r2SCAN run on Y3CoAlS7 (space group P63), (10-10) surface, ending in half a plane of Co over S, S, S, Y, Y, S, AlS, Y, S, S, S, S, Y, AlS, S, Y, Y, S, S, S and 2 Co, from the bulk band edges finished: ionization potential = 5.8 eV
r2SCAN run on (112)-oriented BaF6Mg2 surface (space group P4/mmm), top layer Mg, then 2 F, from the bulk band edges finished: ionization potential = 8.5 eV
r2SCAN run on (01-12)-oriented F6RhZn surface (space group R-3), top layer F, then 2 F, from the bulk band edges finished: ionization potential = 8.4 eV
r2SCAN+U run on (100)-oriented dittmarite-type KNiPO4·H2O surface, top layer O, then H, from the bulk band edges finished: ionization potential = 6.4 eV
HSE06 run on (001)-oriented calcium pyrovanadate surface (space group P-1), top layer O, then O and CaO, from the bulk band edges finished: ionization potential = 7.9 eV
r2SCAN run on (20-1)-oriented Ba2CrO5 surface (space group C2/m), top layer 2 O, then Cr, from the bulk band edges finished: ionization potential = 4.8 eV
r2SCAN run on AgSnO(AsO4) (space group C2/c), (100) surface, ending in O over O and AgSnOAs, from the bulk band edges finished: ionization potential = 6.3 eV
r2SCAN+U run on (112)-oriented Cr2CuNiO8 surface (space group C2/m), top layer O, then 2 O, from the bulk band edges finished: ionization potential = 7.2 eV
r2SCAN run on (11-20)-oriented Ag2BaMgO8V2 surface (space group P-3), top layer a half layer of O, then a half layer of O and O, from the bulk band edges finished: ionization potential = 6.4 eV
HSE06 run on (01-11)-oriented HfO9Sr3Ti2 surface (space group P-3m1), top layer Sr3O3, then HfTi2O6, from the bulk band edges finished: ionization potential = 4.8 eV
HSE06 run on (001)-oriented S11Ta2Tl4 surface (space group P-1), top layer Tl, then S, from the bulk band edges finished: ionization potential = 5.5 eV
r2SCAN+rVV10 run on (100)-oriented BeCdTe2 surface (space group Pmc2_1), top layer BeTe, then CdTe, from the bulk band edges finished: ionization potential = 5.3 eV